According to MS0, MoRu3 [P6_3/mmc] has a near-Fermi-level density of states (DOS, window half-width ≈ 0.2 eV) of 0.962 states/eV per atom.